chalcopyrite ZnSiP2 in I-42d | PBEsol (remark: of the electrons alone, at long wavelengths) | index of refraction: 3.29 | optical birefringence: 0.0212 [observed: refractive index 3.31 (at 600 nm, in the basal plane, 300 K), size of the birefringence 0.007 (at 2066 nm, 300 K)]